Calculated properties

formula  system  method  remark  result
amorphous Ga-Zn oxide (Ga:Zn = 2:1)  Ga atom (bonded to 4 O; 3.71 Å from the defect) at interstitial H (charge -1; as a hydroxyl; nearest metals Zn at 2.3 Å, Ga at 2.4 Å, Ga at 2.5 Å, Ga at 2.7 Å and Ga at 2.8 Å)  LAK on r²SCAN geometries  such values missed their lab check; a learned potential made the glass; metals trap two of the electrons; includes a lasting rearrangement of the glass  ⁷¹Ga quadrupole coupling constant (C_Q) 22.1 MHz
amorphous oxide with a metal composition of In:Ga:Zn = 1:4:1  Ga atom (bonded to 4 O at 1.81 to 1.94 Å), sample 5, generated by quenching, no defect introduced  HSE06 on r²SCAN geometries  such values missed their lab check; a learned potential made the glass  ⁷¹Ga quadrupole coupling constant (C_Q) 18.0 MHz
amorphous GaZnO_x (Ga/Zn = 1/1)  Ga atom (bonded to 4 O; 2.73 Å from the defect) at interstitial H (charge -1; as H on metal; nearest metals Ga at 1.5 Å, Zn at 2.1 Å, Ga at 2.7 Å, Zn at 2.9 Å and Ga at 3.1 Å)  DFT (r2SCAN)  such values missed their lab check; a learned potential made the glass; usually not the lowest form at this charge  ⁷¹Ga quadrupole coupling constant (C_Q) -11.4 MHz; EFG asymmetry parameter η 0.83
amorphous In-Ga oxide (In:Ga = 1:2)  Ga atom (neighbours O at 1.87, 1.92, 1.98 and 2.13 Å; H at 1.63 Å; nearest metal Ga at 3.11 Å; 1.63 Å from the defect) at interstitial H (charge -1; as H on metal; nearest metals Ga at 1.6 Å, Ga at 2.0 Å, Ga at 2.9 Å, Ga at 3.0 Å and In at 3.1 Å)  LAK on r²SCAN geometries  such values missed their lab check; a learned potential made the glass; usually not the lowest form at this charge; the sign means little, as η is near 1  ⁷¹Ga quadrupole coupling constant (C_Q) -14.5 MHz; EFG asymmetry parameter η 0.90
amorphous Ga2O3  Ga atom (bonded to 4 O; 3.05 Å from the defect) at an O vacancy holding one H (charge -1; as H on metal; the missing O was bonded to 3 Ga; nearest metals Ga at 1.9 Å, Ga at 2.0 Å, Ga at 2.2 Å, Ga at 3.0 Å and Ga at 3.2 Å)  DFT (r2SCAN)  such values missed their lab check; a learned potential made the glass; metals trap two of the electrons  ⁷¹Ga quadrupole coupling constant (C_Q) -19.7 MHz; EFG asymmetry parameter η 0.70
amorphous InGaO_x (In/Ga = 1/5)  Ga atom (bonded to 5 O; to 4 O without the defect; 2.83 Å from the defect) at interstitial H (charge +1; as a hydroxyl; nearest metals Ga at 2.5 Å, Ga at 2.6 Å, In at 2.8 Å, Ga at 2.8 Å and Ga at 2.8 Å)  HSE06 on r²SCAN geometries  such values missed their lab check; a learned potential made the glass; includes a lasting rearrangement of the glass  ⁷¹Ga quadrupole coupling constant (C_Q) -14.4 MHz
amorphous oxide with a metal composition of In:Ga:Zn = 1:2:1  Ga atom (bonded to 4 O at 1.82 to 1.92 Å) (the lower in coupling of 2 such), sample 6, generated by quenching, no defect introduced  HSE06 on r²SCAN geometries  such values missed their lab check; a learned potential made the glass; the sign means little, as η is near 1  ⁷¹Ga quadrupole coupling constant (C_Q) 12.2 MHz
amorphous GaZnO_x (Ga/Zn = 5/1)  Ga atom (bonded to 4 O; 3.80 Å from the defect) at an O vacancy with one H 2.4 Å away (charge -1; as H on metal; the missing O was bonded to 2 Ga and 1 Zn; the metals nearest to the vacant site are Ga at 1.5 Å, Zn at 1.7 Å, Ga at 2.1 Å, Ga at 2.6 Å and Ga at 2.9 Å)  LAK on r²SCAN geometries  such values missed their lab check; a learned potential made the glass; metals trap two of the electrons  ⁷¹Ga quadrupole coupling constant (C_Q) 8.1 MHz
amorphous oxide with a metal composition of In:Ga:Zn = 1:3:6  Ga atom (bonded to 5 O; 3.74 Å from the defect) at an O vacancy holding two H (charge +2; as one H on metal and a hydroxyl; the missing O was bonded to 2 Ga and 1 Zn; nearest metals Ga at 1.8 Å, Ga at 1.9 Å, Zn at 2.6 Å, Zn at 3.2 Å and Ga at 3.4 Å)  DFT (r2SCAN)  such values missed their lab check; a learned potential made the glass  ⁷¹Ga quadrupole coupling constant (C_Q) -18.0 MHz; EFG asymmetry parameter η 0.33